Simulation summary

DFT (r2SCAN) run on HfTaN2 in Pbcm finished: computed E_gap with SO coupling = 0.00 eV
DFT (r2SCAN) run on Pt2AgAu in R-3m finished: computed E_gap with SO coupling = 0.00 eV
DFT (r2SCAN) run on NiPt3Ag2 in P-3m1 finished: computed E_gap with SO coupling = 0.00 eV
DFT (r2SCAN) run on Sr3Pt2Si2 in Immm finished: computed E_gap with SO coupling = 0.00 eV
DFT (r2SCAN) run on RaMgSi in P4/nmm finished: computed E_gap with SO coupling = 0.00 eV
DFT (r2SCAN) run on Ti3SbN in Cmcm finished: computed E_gap with SO coupling = 0.00 eV
DFT (r2SCAN) run on Ca3InSn3 in C2/m finished: computed E_gap with SO coupling = 0.00 eV
DFT (r2SCAN) run on Pt3Sb in Cmmm finished: computed E_gap with SO coupling = 0.00 eV
r²SCAN+rVV10 run on Pd3RhTe8 in C2/m finished: computed E_gap with SO coupling = 0.00 eV
DFT (r2SCAN) run on TiAuZn6 in P4/mmm finished: computed E_gap with SO coupling = 0.00 eV
r²SCAN+rVV10 run on In4I3Cl2 in C2/m finished: computed E_gap with SO coupling = 0.00 eV
DFT (r2SCAN) run on Y3Mg3Ir2Pd in P-62m finished: computed E_gap with SO coupling = 0.00 eV